Simulation summary

| compound | case | method | remark | BDE at 0 K [eV] |
|---|---|---|---|---|
| gas-phase dissociation GeEt3 → GeEt2 + C2H5 | - | CCSD(T)//ωB97X-D3(BJ) | not checked against measurements | 1.97 |
| the gas-phase dissociation Si(O)MeCl → SiOCl + CH3 | - | PBE0-D3(BJ)//ωB97X-D3(BJ) | not checked against measurements | 3.57 |
| cleavage of the TaF$_{2}$Cl–F bond in gas-phase TaF$_{3}$Cl | - | r²SCAN-D4//ωB97X-D3(BJ) | not checked against measurements | 5.97 |
| gas-phase dissociation AlH2(hmds) → AlH2 + hmds | hmds: bis(trimethylsilyl)amido | r²SCAN-D4//ωB97X-D3(BJ) | not checked against measurements | 4.48 |
| gas-phase dissociation MeOH → CH2OH + H | parent molecule: methanol | ωB97M-V//ωB97X-D3(BJ) | not checked against measurements | 4.04 |
| gas-phase dissociation RhCp(C2Me2)(CO) → RhCp(C2Me2) + CO | C2Me2: 2-butyne | ωB97M-V//ωB97X-D3(BJ) | not checked against measurements | 1.15 |
| dissociation of gaseous Ga(OH)$_{2}$ into Ga(OH) and OH | - | PBE0-D3(BJ)//ωB97X-D3(BJ) | not checked against measurements | 2.13 |
| gas-phase dissociation MoO2(acac)2 → MoO(acac)2 + O | acac: acetylacetonato | B2GP-PLYP-D3(BJ)//ωB97X-D3(BJ) | not checked against measurements | 5.73 |
| gas-phase dissociation GaMe(OSiMe3) → GaMe + OSiMe3 | - | PBE0-D3(BJ)//ωB97X-D3(BJ) | not checked against measurements | 3.04 |
| cleavage of the SbBr(NH$_{2}$)–Br bond in gas-phase SbBr$_{2}$(NH$_{2}$) | - | PBE0-D3(BJ)//ωB97X-D3(BJ) | not checked against measurements | 2.90 |
| gas-phase dissociation Si(NMe2)3(OH) → Si(NMe2)3 + OH | - | ωB97M-V//ωB97X-D3(BJ) | not checked against measurements | 5.79 |
| gas-phase dissociation Ir(EtCp)(CO) → Ir(CO) + EtCp | - | PBE0-D3(BJ)//ωB97X-D3(BJ) | not checked against measurements; a ground state's spin is unsure | 3.24 |
| reaction RhCl4(g) → RhCl3(g) + Cl(g) | - | CCSD(T)//ωB97X-D3(BJ) | not checked against measurements; a ground state's spin is unsure | 1.91 |
| the gas-phase dissociation Fe(dmbd)(CO)2 → Fe(dmbd)(CO) + CO | dmbd: 2,3-dimethylbutadiene | PBE0-D3(BJ)//ωB97X-D3(BJ) | not checked against measurements; a ground state's spin is unsure | 1.29 |
| the gas-phase dissociation n-C4F9 → CF3CF2CF2CF + F | parent molecule: nonafluorobutyl radical | PBE0-D3(BJ)//ωB97X-D3(BJ) | not checked against measurements | 4.98 |
| gas-phase dissociation MoCl4(PMe3)2 → MoCl3(PMe3)2 + Cl | - | PBE0-D3(BJ)//ωB97X-D3(BJ) | not checked against measurements | 3.20 |
| gas-phase dissociation SnEtCl3 → SnCl3 + C2H5 | - | r²SCAN-D4//ωB97X-D3(BJ) | not checked against measurements | 2.45 |
| the gas-phase dissociation InH2Me → InH2 + CH3 | - | ωB97M-V//ωB97X-D3(BJ) | not checked against measurements | 2.75 |
| dissociation of gaseous HfCl$_{4}$(PH$_{3}$) into HfCl$_{4}$ and PH$_{3}$ | - | ωB97M-V//ωB97X-D3(BJ) | not checked against measurements | 0.37 |
| gas-phase dissociation WF5(OtBu) → WF4(OtBu) + F | - | B2GP-PLYP-D3(BJ)//ωB97X-D3(BJ) | not checked against measurements | 5.13 |
| gas-phase dissociation ZnEt(OSiH3) → ZnEt + SiH3O | - | r²SCAN-D4//ωB97X-D3(BJ) | not checked against measurements | 4.43 |
| the gas-phase dissociation Me-amd → CH3NCCH3 + NMe | parent molecule: the neutral radical of the N,N'-dimethylacetamidinato ligand | ωB97M-V//ωB97X-D3(BJ) | not checked against measurements | 3.45 |
| the gas-phase dissociation AsH2(OSiMe3) → AsH2 + OSiMe3 | - | r²SCAN-D4//ωB97X-D3(BJ) | not checked against measurements | 3.20 |
| the gas-phase dissociation TaFCl4 → TaCl4 + F | - | r²SCAN-D4//ωB97X-D3(BJ) | not checked against measurements | 5.51 |